Simulation summary

PET-OMAD-S (machine-learned potential) run on C7Hf5Zr2 (I4/mmm), ε_biax = -2% in the (001) plane finished: E_strained − E_unstrained = 18.10 meV/atom, mean in-plane stress (negative in compression) = -12.45 GPa
PET-MAD-S 1.6 (machine-learned potential) run on TiTaVSi6 (P2), +1% biaxial strain in the (100) plane finished: E_strained − E_unstrained = 3.359 meV/atom, mean in-plane stress (negative in compression) = 3.892 GPa